First-principles data

At the r2SCAN level, sodium hexafluoroplatinate in P42/mnm, tetragonal shows an effective mass of holes in the a–b plane of 9.3 m0.
At the r2SCAN level, BaTi2As2 in I4/mmm, tetragonal shows a CIELAB lightness L* of 64, a CIELAB a* of -2, a yellowness (b*) of -1 and a chroma (C*ab) of 2.
At the r2SCAN level, Sr2InSn4 in P21/m shows an elastic tensor component C11 of 65.9 GPa, an elastic tensor component C12 of 27.3 GPa, an elastic tensor component C13 of 32.7 GPa, an elastic tensor component C22 of 52.3 GPa, an elastic tensor component C23 of 21.4 GPa and an elastic tensor component C33 of 48.4 GPa.
According to r2SCAN, FrRhF4 in C2/c, monoclinic has a principal EFG component Vzz at the Fr site of -1.84 ×10²¹ V/m², a (Vxx − Vyy)/Vzz at the Fr site of 0.87, a principal EFG component Vzz at the Rh site of -13.0 ×10²¹ V/m² and a (Vxx − Vyy)/Vzz at the Rh site of 0.01.